Computed values

SnAlAg2Se4 (I-4)
functional: r2SCAN+rVV10
resistivity–mean free path product along the worst axis: 116 ×10⁻¹⁶ Ω m²
current spin polarization: -29 %

Pd7Sr2 (R-3m)
functional: DFT (r2SCAN)
resistivity–mean free path product along the worst axis: 19.7 ×10⁻¹⁶ Ω m²
current spin polarization: -7 %

W3Ta5 (P4/mmm)
functional: DFT (r2SCAN)
resistivity–mean free path product along the worst axis: 11.6 ×10⁻¹⁶ Ω m²

La4BCl4 (C2/m)
functional: r2SCAN+rVV10
resistivity–mean free path product along the worst axis: 80.5 ×10⁻¹⁶ Ω m²

Ru4Ta3Mg (Pmmm)
functional: DFT (r2SCAN)
resistivity–mean free path product along the worst axis: 34.9 ×10⁻¹⁶ Ω m²
current spin polarization: 2 %

Ni2CuAl3 (P4/mmm)
functional: DFT (r2SCAN)
resistivity–mean free path product along the worst axis: 12.3 ×10⁻¹⁶ Ω m²

WMo2Fe (Cmmm)
functional: DFT (r2SCAN)
resistivity–mean free path product along the worst axis: 29.1 ×10⁻¹⁶ Ω m²

SnMnCuS4 (Imma)
functional: DFT (r2SCAN)
resistivity–mean free path product along the worst axis: 63.3 ×10⁻¹⁶ Ω m²
current spin polarization: 100 %

ScFeGa2 (Pnma)
functional: DFT (r2SCAN)
resistivity–mean free path product along the worst axis: 31.9 ×10⁻¹⁶ Ω m²
current spin polarization: 14 %

Sn2IrSrGe (I4mm)
functional: DFT (r2SCAN)
resistivity–mean free path product along the worst axis: 25.9 ×10⁻¹⁶ Ω m²

ikunolite (Bi4S3) (R-3m)
functional: r2SCAN+rVV10
resistivity–mean free path product along the worst axis: 306 ×10⁻¹⁶ Ω m²

RhGe2 (I4/mcm)
functional: DFT (r2SCAN)
resistivity–mean free path product along the worst axis: 15.7 ×10⁻¹⁶ Ω m²

HfGe (Pnma)
functional: DFT (r2SCAN)
resistivity–mean free path product along the worst axis: 45.5 ×10⁻¹⁶ Ω m²

Sn2PtY2 (C2/m)
functional: DFT (r2SCAN)
resistivity–mean free path product along the worst axis: 37.4 ×10⁻¹⁶ Ω m²
current spin polarization: 10 %

Cu2ScSr (P4/mmm)
functional: DFT (r2SCAN)
resistivity–mean free path product along the worst axis: 14.7 ×10⁻¹⁶ Ω m²

Co2VZr2 (Immm)
functional: DFT (r2SCAN)
resistivity–mean free path product along the worst axis: 13.7 ×10⁻¹⁶ Ω m²